At the PBEsol, harmonic level, YGa2 in P6/mmm (element: Ga) shows a PBEsol rms displacement of Ga along one axis at 298 K of 0.112 Å.